Computed values

With HISS, we obtain for interstitial hydrogen near the interface between amorphous HfO2 and the underlying amorphous Al2O3 (site in a-HfO2 at 5.8 Å from interface no. 1, bound to 1 O in the +1 state and to 3 Hf in the -1 state) (remark: one site in one model; a metastable level in HSE06; the H stays a proton, with its electrons on the stack's own atoms; the same calculation in HSE06 missed its lab check) a transition level above valence band of amorphous HfO2 (+1/0) of 5.49 eV. With r²SCAN, we obtain for substitution of Si by Al at the coincidence interface formed by the Si-terminated (111) surface of CoSi2 and the N-terminated (0001) surface of WC-type TaN (areal solute density 1/0.86 nm⁻², commensurate 7:12 surface cells, θ = 10.9°, ε(TaN) = -2.2%, -2.2%) (remark: this method missed its lab check; an idealized interface, with no sites tried inside the TaN; a lower structure may exist; the clean interface may be only metastable; the conductor would break within itself first; the fracture surfaces are metastable) a Rice-Wang change in the work of separation per solute atom (negative if embrittling) (solute on the TaN fracture surface) of -0.26 eV and a change in the work of separation per area (solute on the TaN fracture surface) of -0.05 J/m². With DD-r2SCAN, we obtain for a Mg_Ga-Te_As pair in cubic GaAs (most favourable atomic arrangement for each defect charge) a relaxation volume (charge 0) of 18.9 Å³, a slope of the formation energy with tensile biaxial strain in the (001) plane (charge 0) of -101 meV/%, a slope of the formation energy with tensile strain under uniaxial stress along [110] (charge 0, minimum over orientations) of -57 meV/% and a slope of the formation energy with tensile strain under uniaxial stress along [110] (charge 0, maximum over orientations) of -42 meV/%. With r²SCAN, we obtain for a Ca_Ga-Fe_Ga pair in hexagonal GaN (most favourable atomic arrangement for each defect charge) (remark: not checked against measurements) a lowest principal value of the elastic dipole (positive if it expands the crystal) (charge 0) of 9.1 eV, a middle principal value of the elastic dipole (positive if it expands the crystal) (charge 0) of 13.5 eV and a highest principal value of the elastic dipole (positive if it expands the crystal) (charge 0) of 14.7 eV.